- SrPd4P2 (space group P42/mnm): r²SCAN interband ε2 (0.5 eV) 62, interband ε2 (0.75 eV) 62, interband ε2 (1 eV) 33, interband ε2 (1.25 eV) 28, interband ε2 (1.5 eV) 19, interband ε2 (2 eV) 11
- YGa2Al2 intermetallic (space group I4/mmm): r²SCAN interband ε2 (3 eV) 18, interband ε2 (5 eV) 7.4
- ZrCuZn2 intermetallic (space group Cmcm): r²SCAN interband ε2 (0.5 eV) 43, interband ε2 (0.75 eV) 34, interband ε2 (1 eV) 34, interband ε2 (1.25 eV) 32, interband ε2 (1.5 eV) 27, interband ε2 (2 eV) 23
- Sc2Mn3RhSi4 (scandium manganese rhodium silicide) (space group P-4m2): r²SCAN interband ε2 (3 eV) 13, interband ε2 (5 eV) 8.8
- Hf8Al intermetallic (space group I4/mmm): r²SCAN interband ε2 (3 eV) 12, interband ε2 (5 eV) 9.5
- Ca3Ni3Al intermetallic (space group Cmcm): r²SCAN interband ε2 (0.5 eV) 79, interband ε2 (0.75 eV) 40, interband ε2 (1 eV) 24, interband ε2 (1.25 eV) 20, interband ε2 (1.5 eV) 17, interband ε2 (2 eV) 13
- SrRhGeSi2 (space group I4mm): r²SCAN interband ε2 (3 eV) 14, interband ε2 (5 eV) 7.6
- Ni2Sc3B2N3 (space group I4/mmm): r²SCAN interband ε2 (0.5 eV) 21, interband ε2 (0.75 eV) 14, interband ε2 (1 eV) 9.9, interband ε2 (1.25 eV) 9.3, interband ε2 (1.5 eV) 7.0, interband ε2 (2 eV) 4.9